DFT results

hexagonal RbBaB3O6 in P6322, #182
functional: r²SCAN
magnetic moment per atom: 0.00 μB/atom